Cl2GeY2 (P-3m1), isolated sheet, 1-layer slab | r2SCAN+rVV10 | calculated smallest direct gap: 0.795 eV